First-principles data

1. low-temperature WLa2O6: r2SCAN formation energy -3.27 eV/atom [measured: WLa2O6 (phase not stated): formation enthalpy = -2807 kJ/mol]
2. ordered Ba0.5Sr0.5PbO3 (space group Pmc21, orthorhombic): r2SCAN formation energy -1.92 eV/atom
3. Ga2ZnCuY (space group I-4m2, tetragonal): r2SCAN formation energy -0.51 eV/atom
4. Mg4Ca (space group Immm, orthorhombic): r2SCAN formation energy -0.01 eV/atom
5. Ga2Au4Sr3 (space group C2/m, monoclinic): r2SCAN formation energy -0.74 eV/atom
6. CsCeTe2 (space group R-3m): r²SCAN+rVV10 formation energy -1.68 eV/atom
7. Pu2PaTl2S6 (space group C2/m, monoclinic): r²SCAN+rVV10 formation energy -1.59 eV/atom
8. InRu5Sc2B2 (space group P4/mbm, tetragonal): r2SCAN formation energy -0.50 eV/atom
9. HfNi2Cu (space group Pmmn): r2SCAN formation energy -0.35 eV/atom
10. Pb2AlZr5 (space group I4/mcm, tetragonal): r2SCAN formation energy -0.44 eV/atom
11. W3ZnK4O12 (space group P-1, triclinic): r2SCAN formation energy -2.31 eV/atom
12. AlCo5 (space group C2/m, monoclinic): r2SCAN formation energy -0.13 eV/atom
13. skutterudite Ru4NdSb12: r2SCAN formation energy -0.37 eV/atom
14. Cu3RhSc4 (space group Pmmm, orthorhombic): r2SCAN formation energy -0.46 eV/atom
15. CuIrNiGe (space group F-43m, cubic): r2SCAN formation energy -0.12 eV/atom
16. La2Li2Sb2O (space group I4/mmm, tetragonal): r2SCAN formation energy -1.70 eV/atom